DFT results

Q: What does DFT-HSE06 give for orthorhombic CsTmSiS4 (011) (space group P2_12_12_1) (outermost layer S (out of 3 S), subsurface a half-occupied layer of Tm, S, Si, 2 S (out of 3 S) and Cs, from the bulk band edges) (remark: 4f levels left out)?
A: The ionisation energy is 6.43 eV.

Task: estimate the r²SCAN with HSE06 band edges result for Mg_In in trigonal LiInMo3O8 (space group P3m1) (in the growth that favours it most) (remark: further charges may be stable).
Answer: energy of formation for net charge 0 with the electron chemical potential at the VBM 1.06 eV and energy of formation for net charge -1 with the electron chemical potential at the VBM 1.78 eV

Q: What does DFT-r2SCAN give for ST12 Ge (100) (outermost layer Ge, subsurface Ge, Ge and Ge, from the bulk band edges)?
A: The electron affinity is 4.19 eV.
In the lab, Ge (Fd-3m) shows an electron affinity of 4.1 eV.

Task: estimate the r²SCAN+rVV10 with HSE06 band edges result for V_Cd in monoclinic CsCdAsSe3 (space group P2_1/c) (in the growth that favours it most).
Answer: formation energy ΔEf with the Fermi level at the center of the bandgap 0.78 eV

Q: What does DFT-r2SCAN give for monoclinic Sc3Se2S2 (100) (space group C2/m) (outermost layer a half-occupied layer of Sc, subsurface SeS)?
A: The mean of the two principal surface stresses (tension positive) is -0.4 N/m.

Q: What does DFT-r2SCAN give for tetragonal Zr2TiZn3 (101) (space group P4/mmm) (outermost layer Zn, subsurface Zr)?
A: The mean of the two principal surface stresses (tension positive) is 2.3 N/m.

Q: What does DFT-HSE06 give for V_O in monoclinic K6Si2O7 (space group P2_1/c) (site 4e at 0.43 0.66 0.63) (remark: further charges may be stable)?
A: The (0/+2) charge transition level above the VBM is 3.04 eV and the (0/+2) charge transition level below the CBM is 2.21 eV.

Q: What does DFT-r2SCAN give for a self-trapped hole (STH) in vysotskite (PdS) (space group P4_2/m) (remark: no self-trapped carrier was found)?
A: The self-trapping energy is 0.00 eV.